Computed values

MgS2(11-20) surface (R-3m, no. 166), 15.9 Å slab
functional: GGA-PBE
ionization energy: 5.16 eV

TlGaSeTe(100) surface (P4/mbm, no. 127), 4.2 Å slab
functional: HSE06@PBE
ionization energy: 5.74 eV

Cs2SnBr2I4(110) surface (Imm2, no. 44), 13.7 Å slab
functional: RPBE
ionization energy: 5.74 eV

WMoS3Se (Pm, no. 6), nanosheet, 2 monolayers
functional: LDA
remark: doubtful
ionization energy: 5.63 eV

InGaAlSb3(11-20) surface (P3m1, no. 156), 6.7 Å slab
functional: HSE06
ionization energy: 5.09 eV

TiSi3C4(11-20) surface (P3m1, no. 156), 6.3 Å slab
functional: HSE06
ionization energy: 5.48 eV

BaSrF4 (R-3m), (11-20) surface, 8.6 Å film
functional: GGA-PBE
ionization energy: 6.46 eV

ordered Ga0.4Al0.6Sb(010) surface (Cm, no. 8), 4.4 Å slab
functional: HSE06@PBE
ionization energy: 5.34 eV

AlPS4(100) surface (I-4, no. 82), 5.5 Å slab
functional: r²SCAN
ionization energy: 6.42 eV

K4ZnPAs (R3m), (11-20) surface, 11.3 Å film
functional: PW91
ionization energy: 2.31 eV

RbKGeF6(11-20) surface (P3m1, no. 156), 8.8 Å slab
functional: HSE06@PBE
ionization energy: 9.84 eV

K4HfCS6 (Imm2), (010) surface, 5.7 Å film
functional: r²SCAN
ionization energy: 4.17 eV

BiSbSeTe2 (R3m, no. 160), nanosheet, 2 monolayers
functional: revPBE+D3(BJ)
remark: doubtful
ionization energy: 4.73 eV

B2O3 (R-3c), sheet, 1 layer
functional: LDA
ionization energy: 7.41 eV

CuPt-ordered In0.5Ga0.5As(11-20) surface, 4.2 Å slab
functional: GGA-PBEsol
ionization energy: 5.25 eV

ordered LiCl0.75Br0.25(11-20) surface (R-3m, no. 166), 9.3 Å slab
functional: r2SCAN+D3(BJ)
ionization energy: 6.67 eV

TiSnS4(110) surface (Imma, no. 74), 7.5 Å slab
functional: HSE06
ionization energy: 6.60 eV

rock-salt BaO (Fm-3m), (001) surface, 11.2 Å film
functional: GGA-PBEsol
ionization energy: 3.12 eV
observed: BaO (Fm-3m): ionisation energy 5 eV (photoemission threshold)

2H-GeC(10-10) surface, H-capped slab of thickness 11.3 Å
functional: GGA-PBE
ionization energy: 4.38 eV

2H-WTe2, nanosheet, 1 layer thick
functional: PBE0@PBE
ionization energy: 5.22 eV

1T-PtSe2, nanosheet, 2 monolayers
functional: LDA
ionization energy: 4.96 eV

TiPBr, sheet
functional: GGA-PBEsol
remark: doubtful
ionization energy: 5.25 eV

Cd2HgCl6 (C2/m, no. 12), nanosheet, 1 layer thick
functional: LDA
ionization energy: 7.75 eV

YTaO4(100) surface (P21, no. 4), 10.2 Å slab
functional: GGA-PBE
ionization energy: 6.81 eV